{"formula": "YSc3In2N6", "sg": "Pmmm", "xc": "WC", "remark": "doubtful: it includes the strain energy of another functional's geometry", "alloy formation enthalpy from the Pmmm parent compounds Sc2InN3 and Y2InN3 [meV per atom]": 31.97}
{"formula": "YScInN3", "sg": "Pmmm, No. 47", "xc": "LDA", "remark": "doubtful: it includes the strain energy of another functional's geometry", "alloy formation enthalpy from the Pmmm parent compounds Sc2InN3 and Y2InN3 [meV per atom]": 21.59}